First-principles data

Task: estimate the r²SCAN result for Ba7Ca in Fm-3m.
Answer: density of states within about 0.4 eV of the Fermi level 1.693 states/eV per atom

Q: What does LDA give for a Bi-on-Si substitution (Bi(Si)) (site 1 of 3) in VNi2Si3 in P-4m2 (16.7% Bi substitution)?
A: The density of states within about 0.4 eV of the Fermi level is 0.754 states/eV per atom, the net spin moment of the cell is 0.001 μB and the largest spin moment on one atom is 0.001 μB.

Task: estimate the PBEsol result for a neutral missing Mn atom (VMn) in MnCoB2 in Pmc2_1 (32-site supercell).
Answer: density of states within about 0.4 eV of the Fermi level 0.738 states/eV per atom, spin polarisation near the Fermi level -28.26 %, net spin moment of the cell 12.36 μB and largest spin moment on one atom 1.706 μB

Task: estimate the SOGGA11 result for Ni3InSn5 in P6/mmm.
Answer: density of states within about 0.4 eV of the Fermi level 0.590 states/eV per atom

Q: What does EV93 give for Ga substituting for Al in Sc9ZrAl2 in P4/mmm (1 in 4)?
A: The density of states within about 0.4 eV of the Fermi level is 1.325 states/eV per atom.

Task: estimate the HISS result for Ba3CaAu in R-3m.
Answer: density of states within about 0.4 eV of the Fermi level 1.104 states/eV per atom

Q: What does mBEEF give for a Li-on-Ga substitution (LiGa) (next to 6 Ga and 6 Ta) in Ta3MoGa2C2 in P3m1 (1 out of 8)?
A: The density of states within about 0.4 eV of the Fermi level is 0.405 states/eV per atom.

Task: estimate the EV93 result for neutral Cu in an interstitial position (Cu(i)) in HfTiSe3Te in P2_1/m (24-site supercell).
Answer: density of states within about 0.4 eV of the Fermi level 0.434 states/eV per atom

Task: estimate the r²SCAN result for Rb2NbF6 in P-3m1.
Answer: density of states within about 0.4 eV of the Fermi level 0.829 states/eV per atom

Q: What does r2SCAN+SOC give for a neutral missing Ta atom (VTa) in Ta2NbRu in Fm-3m (32-site supercell)?
A: The density of states within about 0.4 eV of the Fermi level is 0.723 states/eV per atom.

Task: estimate the r2SCAN-L result for a Cd-on-In substitution (CdIn) (4-fold site) in Pd3In7 in Im-3m (1 out of 28) (remark: doubtful).
Answer: density of states within about 0.4 eV of the Fermi level 0.263 states/eV per atom

Task: estimate the HSE12s result for Ru3Co in P-6m2.
Answer: density of states within about 0.4 eV of the Fermi level 0.718 states/eV per atom, spin polarisation near the Fermi level -14.67 % and largest spin moment on one atom 2.503 μB

Q: What does HSE06 give for Cd2SnSiAs4 in I-42m?
A: The density of states within about 0.4 eV of the Fermi level is 0.069 states/eV per atom.

Q: What does rVV10 give for ZrTiSe4 in P2/m?
A: The density of states within about 0.4 eV of the Fermi level is 0.303 states/eV per atom.

Task: estimate the PBEsol result for neutral interstitial As (As(i)) in Sc3AsS2 in Immm (30-site supercell).
Answer: density of states within about 0.4 eV of the Fermi level 0.404 states/eV per atom

Q: What does vdW-DF-cx give for a Br-on-O substitution (BrO) in pyrite-type IrO2 (6.25% Br substitution)?
A: The density of states within about 0.4 eV of the Fermi level is 0.627 states/eV per atom.

Q: What does HSE06 give for Si4CGe3 in P3m1?
A: The density of states within about 0.4 eV of the Fermi level is 0.078 states/eV per atom.

Task: estimate the r²SCAN result for Ca2Pt5P2 in P4/mmm.
Answer: density of states within about 0.4 eV of the Fermi level 0.313 states/eV per atom

Q: What does OFR2 give for ScIn2S4 in Imma?
A: The density of states within about 0.4 eV of the Fermi level is 0.410 states/eV per atom.

Q: What does LDA give for a Ga-on-Ge substitution (GaGe) in Ca3Ru4Ge4 in I-43m (1 out of 12)?
A: The density of states within about 0.4 eV of the Fermi level is 0.559 states/eV per atom.

Task: estimate the SOGGA result for a neutral missing Co atom (VCo) (site 2 of 2) in Co4PtAl5 in P4/mmm (40-site supercell).
Answer: density of states within about 0.4 eV of the Fermi level 0.441 states/eV per atom

Task: estimate the r²SCAN result for a Sn-on-Pd substitution (SnPd) in PdAl in P2_13 (1 out of 32).
Answer: density of states within about 0.4 eV of the Fermi level 0.156 states/eV per atom

Task: estimate the N12 result for LiScTiRuO6 in P2_1.
Answer: density of states within about 0.4 eV of the Fermi level 0.342 states/eV per atom, spin polarisation near the Fermi level -65.50 % and largest spin moment on one atom 1.351 μB

Q: What does PBEsol give for an Au-on-Zn substitution (AuZn) in Ti2TaZn6 in P6/mmm (1 out of 18)?
A: The density of states within about 0.4 eV of the Fermi level is 0.688 states/eV per atom.

Task: estimate the r2SCAN+rVV10 result for MgY3O in C2/m.
Answer: density of states within about 0.4 eV of the Fermi level 0.601 states/eV per atom

Q: What does GFN1-xTB (tight binding) give for Ge7C in P-43m?
A: The density of states within about 0.4 eV of the Fermi level is 0.124 states/eV per atom.

Q: What does r2SCAN+SOC give for a La-on-Y substitution (LaY) in Mg2YPd4Al in R-3m (1 out of 4)?
A: The density of states within about 0.4 eV of the Fermi level is 0.391 states/eV per atom.

Task: estimate the OFR2 result for a Ga-on-Zn substitution (GaZn) in Mg4NiZn in Fmmm (1 out of 4).
Answer: density of states within about 0.4 eV of the Fermi level 0.408 states/eV per atom

Task: estimate the HISS result for Ti3S4Se2 in P3m1.
Answer: density of states within about 0.4 eV of the Fermi level 0.067 states/eV per atom

Task: estimate the HISS result for a neutral missing Mn atom (VMn) in Cu3Au-type MnPd3 (32-site supercell).
Answer: density of states within about 0.4 eV of the Fermi level 0.306 states/eV per atom, spin polarisation near the Fermi level -38.33 %, net spin moment of the cell 37.84 μB and largest spin moment on one atom 4.560 μB

Task: estimate the r²SCAN result for CaSn2Bi2 in Cmcm.
Answer: density of states within about 0.4 eV of the Fermi level 0.375 states/eV per atom

Q: What does r²SCAN give for Ta3SiGe5 in C2?
A: The density of states within about 0.4 eV of the Fermi level is 0.294 states/eV per atom, the shear modulus (Hill average) is 123.0 GPa, the Young's modulus (Hill average) is 296.9 GPa, the energy of mixing from TaSi2 and TaGe2 in the P6422 structure is 12.02 meV/atom, the Poisson's ratio (Hill average) is 0.207 and the longitudinal speed of sound in a polycrystal is 5.516 km/s.